CoCu<sub>3</sub> (space group R-3m, #166) | RPBE | DOS within ~0.2 eV of E<sub>F</sub>: 0.623 states/eV per atom | average electron speed at the Fermi level: 4.513 10⁵ m/s | DOS spin polarization near E<sub>F</sub>: -48.37 % | maximum atom-resolved spin moment: 1.645 μB